Calculated properties

trigonal As6C6FePb2 (space group No. 162); r2SCAN+rVV10; computed energy gap: 0.00 eV
rhombohedral AcBiCd2O6 (space group No. 146), R3 configuration, 50% heteroatomic pairs; B1WC; computed energy gap: 1.81 eV
tetragonal B3Cr5 (space group No. 140), -1.5% equibiaxial strain in (001); PBEsol+DMFT; computed energy gap: 0.00 eV; vs lab value: unstrained B3Cr5 (I4/mcm): band gap = 0 eV (metallic, no gap)
cubic quadruple perovskite LaMn7O12, external pressure of 8 GPa; r2SCAN meta-GGA; computed energy gap: 0.00 eV
cubic BNi6Sc2 (space group No. 225), uniaxial strain ε = +1.6% along [110]; DFT-LDA; computed energy gap: 0.00 eV
LuGe3O6H3 (space group R3m); DFT (PBEsol); computed energy gap: 1.95 eV
monoclinic HfSe3TeV (space group No. 6), spin-restricted; r2SCAN+D3(BJ); computed energy gap: 0.00 eV
PbBPO5 (space group P3121), -1.2% biaxial strain in the (10-10) plane; r2SCAN meta-GGA; computed energy gap: 5.02 eV